First-principles data

r2SCAN+rVV10 run on monolayer ZrSe2 contacted by TaS2 finished: unrelaxed work of separation = 0.267 J/m², spacing = 3.307 Å, work function of the contact = 6.130 eV, change of vacuum level on adding the sheet = -0.179 eV
r2SCAN+rVV10 run on PtCoO2(0001) (R-3m)/ScNi2(111) (Fd-3m) stack finished: work of separation = 6.77 J/m², shortest distance across = 2.56 Å, contact potential = 1.55 eV
r2SCAN with hybrid band edges run on a-Si0.9Er0.1O1.67N0.19/GaN (remark: a learned potential made the glass; this method failed a lab check: barrier for electrons; 4f levels left out) finished: electron barrier = 3.648 eV
a dielectric-dependent hybrid+SOC run on β-Al0.75Ga1.25O3/β-Al0.5In0.5GaO3 on β-Ga2O3(010) finished: electron barrier from the first layer into the second = -0.878 eV, computed first layer's gap = 5.781 eV, computed second layer's gap = 4.691 eV
r2SCAN+rVV10 run on BiScO3(010) (Cc)/Si3N4(10-10) (P31c) stack finished: work of separation = 3.24 J/m², shortest distance across = 1.63 Å, interface dipole = -2.29 eV
r2SCAN+rVV10 with HSE06 band edges run on WTeS on MgPSe3 finished: electron barrier from the lower sheet into the upper = -0.814 eV
HSE06+SOC run on Si/Si1−xGex (x = 0.34375) (substrate: Si0.71875Ge0.28125(001)) finished: electron barrier from the first layer into the second = 0.291 eV, hole barrier from the first layer into the second = -0.220 eV, computed first layer's gap = 0.940 eV, computed second layer's gap = 1.011 eV
r2SCAN+rVV10 run on CaCd2As2(10-11) (P-3m1)/CaSb2O6(10-11) (P-31m) stack finished: work of separation = 0.88 J/m², shortest distance across = 2.21 Å, interface dipole = -0.73 eV